NiSi [Pnma], randomly placed Si atoms on Ni sites, 3.1 per 100 lattice sites, or 6% of the Ni sites by GGA-PBEsol (remark: a cell changed shape, which a film might not allow) -> typical distance from Ni to the nearest Ni 2.61 Å, typical distance from Ni to the nearest Si 2.27 Å, typical distance from Si to the nearest Si 2.61 Å
Ni2Al3 [P-3m1], randomly placed Ni vacancies, 12.0 per 100 lattice sites, or 30% of the Ni sites by GGA-PBEsol -> typical distance from Ni to the nearest Ni 2.67 Å, typical distance from Ni to the nearest Al 2.39 Å, typical distance from Al to the nearest Al 2.70 Å